DFT results

[r2SCAN meta-GGA] Ti2FeCu [P4/mmm]: formation energy = -0.15 eV per atom
[r2SCAN shifted to the HSE06 gap] In6S7 [P21/m]: refractive index at 589 nm (at 39° from a) = 3.19, refractive index at 589 nm (along b) = 3.27, refractive index at 589 nm (at 27° from c) = 3.42
[r2SCAN meta-GGA] full-Heusler YPd2Bi: mean Bader basin volume (Y) = 14.7 Å³, mean Bader basin volume (Pd) = 21.2 Å³, mean Bader basin volume (Bi) = 24.8 Å³
[r2SCAN meta-GGA] ZrNiZn4 [Pmma]: formation energy = -0.28 eV per atom
[r2SCAN meta-GGA] Mg3Ag3Al2 [Immm]: permittivity at 633 nm (ε1) = -26, permittivity at 633 nm (ε2) = 20
[r2SCAN meta-GGA] Ag6Zn7 [R-3m]: reflectance (450 nm) = 70 %, reflectance (550 nm) = 69 %, reflectance (633 nm) = 71 %, reflectance (650 nm) = 71 %
[HSE06 hybrid DFT] MnNBr3 [C2/m]: calculated least direct gap = 1.60 eV
[r2SCAN meta-GGA] Pd2CuSb [Fm-3m]: interband ε2 (0.5 eV) = 61, interband ε2 (0.75 eV) = 22, interband ε2 (1 eV) = 12, interband ε2 (1.25 eV) = 8.5, interband ε2 (1.5 eV) = 3.9, interband ε2 (2 eV) = 9.0
[r2SCAN shifted to the HSE06 gap] Sc2GeS4 [Pnma]: calculated onset above band gap = 0.41 eV, onset of direct absorption at 10 per μm = 3.11 eV, direct absorption at 589 nm = 0.079 per μm, efficiency of an ideal solar cell 0.5 μm thick by direct absorption = 12.9 %
[r2SCAN+rVV10] K2U2ZrSe6 [C2/m]: nearest neighbours (Zr–Se) = 2.74 Å, nearest neighbours (U–Se) = 2.91 Å, nearest neighbours (K–Se) = 3.25 Å
[r2SCAN meta-GGA] Ca7Sn2GeN2 [Cmmm]: sunlight absorbed by an opaque piece = 62 %, daylight through a 10 nm film = 34 %, width of hyperbolic range = 0.00 eV, mean interband ε2 from 800 to 2500 nm = 7.6
[r2SCAN meta-GGA] Ca2ZnAl [Amm2]: interband ε2 (0.5 eV) = 42, interband ε2 (0.75 eV) = 40, interband ε2 (1 eV) = 33, interband ε2 (1.25 eV) = 31, interband ε2 (1.5 eV) = 20, interband ε2 (2 eV) = 9.5
[r2SCAN meta-GGA] Ti2WSi2 [P4/mbm]: states at Fermi level with spin-orbit coupling = 0.30 per eV per atom, cohesive energy with spin-orbit coupling = 5.93 eV/atom
[r2SCAN+rVV10] CsGdSiS4 [P212121]: bulk over shear modulus = 1.86, longitudinal sound speed = 3.44 km/s, transverse sound speed = 1.93 km/s, mean sound speed = 2.15 km/s, Debye temperature = 214 K, minimum lattice thermal conductivity = 0.45 W/(m K)
[r2SCAN+rVV10] C11H8IN3O2 [P-1]: electrons per atom (filled shells, C 2p) = 2.6, band centre from the valence band top (filled shells, C 2p) = -4.83 eV, electrons per atom (filled shells, H 1s) = 0.6, band centre from the valence band top (filled shells, H 1s) = -6.51 eV, electrons per atom (filled shells, O 2p) = 4.6, band centre from the valence band top (filled shells, O 2p) = -3.93 eV
[r2SCAN meta-GGA] TaPd14Cu [P4/mmm]: nearest neighbours (Ta–Pd) = 2.70 Å, nearest neighbours (Pd–Pd) = 2.71 Å, nearest neighbours (Pd–Cu) = 2.72 Å